DFT results

Co4PdNi in P-6m2, #187, (11-20) face, film 6.3 angstroms in thickness
functional: DFT-r2SCAN
vacuum work function: 4.5 eV

NdY3S6 in P21/m, (001) surface, 10.6 Å film
functional: DFT-PBEsol
ionisation energy: 4.8 eV

Zr3TaN4 in R-3m, #166, neutral N vacancy (V(N)) (next to 6 Zr), vs. pure elements, 32 atoms/cell
functional: r²SCAN+SOC
remark: doubtful: it includes the strain energy of another functional's geometry
formation energy E_f: 3.5 eV

Nb4Ir5Zn in P4/mmm, #123
functional: MACE-MPA-0 (machine-learned potential)
remark: without LO-TO splitting
highest-frequency Γ mode without LO–TO splitting: 206 cm⁻¹

Bi2Al4O9 in Pbam, #55, Cd at the Al position (Cd(Al)) (6-fold site), 1 in every 8 substituted
functional: r²SCAN+D3(BJ)-ATM
remark: doubtful
total spin moment per cell: 0.500 Bohr magnetons
largest atomic spin magnetic moment: 0.103 Bohr magnetons

Sc3RuAg2, film with its surfaces parallel to the (110) planes, ~9 Å thick, indexed on the ordered crystal's axes, outermost Ag replaced by Cd
functional: HSE12
vacuum work function: 4.0 eV

Cu6AuSn in P-6m2, #187
functional: DFT (LDA)
density of electronic states g(E) within roughly 0.4 eV on either side of the Fermi level: 0.302 states/eV per atom

BaI4 in P-1, #2, (100) face, film 17.2 angstroms in thickness
functional: DFT-r2SCAN
average nearest-neighbor distance: 3.134 Å
distance between the top and bottom atomic planes of the slab: 16.49 Å
minimum atomic pair distance r_min: 2.907 Å

beta-MoB2 in R-3m, V substituting for Mo, 1 in 8
functional: DFT-PBEsol
density of electronic states g(E) within roughly 0.4 eV on either side of the Fermi level: 0.311 states/eV per atom

Co2AuAgSn4 in P2/m
functional: DFT-HSE06
density of electronic states g(E) within roughly 0.4 eV on either side of the Fermi level: 0.425 states/eV per atom

La8SnBi3Te4 in R-3m, #166
functional: DFT-r2SCAN
density of electronic states g(E) within roughly 0.4 eV on either side of the Fermi level: 0.426 states/eV per atom

TiHf4NbC6 in P3m1, #156
functional: MVS
density of electronic states g(E) within roughly 0.4 eV on either side of the Fermi level: 0.176 states/eV per atom

In2Al2AsSb3 in P3m1, neutral Sb-on-In antisite (next to 4 Sb), 32-atom cell, from the pure elements
functional: DFT-PBEsol
formation energy E_f: 1.2 eV

CoNiGe in P-62m, (10-10) surface, 11.4 Å film
functional: r²SCAN+rVV10
net magnetic moment μ: 0.5 μ_B/atom

Nb2C in P-3m1, #164, Sb at the Nb position (Sb(Nb)), 1 in every 18 substituted
functional: DFT-r2SCAN
density of electronic states g(E) within roughly 0.4 eV on either side of the Fermi level: 0.355 states/eV per atom

Mg2Si in Fm-3m, Mo substituting for Mg, 1 in 16
functional: PBEsol+DMFT
largest persistent d-electron local moment in the paramagnet: 1.188 Bohr magnetons
maximum equal-time d-shell moment: 2.152 Bohr magnetons